DFT results

[r2SCAN+rVV10] NaScSe2 (R-3m): min ω_opt(Γ) = 133 cm⁻¹, maximum phonon frequency ω_max at Γ (with NAC) = 307 cm⁻¹
[DD-r2SCANH with spin-orbit coupling] Ag2MgSe2 (P-3m1): DD-r²SCANH direct–fundamental gap difference E_g,dir − E_g = 0.15 eV
[self-consistent phonons (a learned potential corrected by r2SCAN+rVV10, on DFT's structure as the potential relaxed it when warm)] Sc2Te3 (Fddd): SCPH anharmonicity parameter σ at T = 600 K with an interatomic potential corrected to the r2SCAN+rVV10 level = 0.30
[r2SCAN meta-GGA] GdCo2NiB2 (Cmmm): E_f = -0.4 eV per atom
[GGA-PBE] BaCeRh2P2 (P-3m1): net magnetization = 0.0 Bohr magnetons per atom
[Boltzmann equation in PET-MAD, on a structure that the potential relaxed and DFT didn't] CsBaSb (P6_3/mmc), temperature: 300: relative weight of the Wigner coherence term in κ_lat at 300 K (BTE with an ML interatomic potential) = 8 %, 4ph share of the total scattering rate of heat-carrying phonons at 300 K (phonon BTE with an ML potential) = 14 %, Λ_50 at 300 K (phonon BTE, MLIP) = 9.5 nm
[r2SCAN+rVV10] Mn2SnS4 (Cmmm): net magnetization = 0.0 Bohr magnetons per atom
[r2SCAN+rVV10] Ba2Rh3Au (R-3m): mean atomic volume = 21 Å³ per atom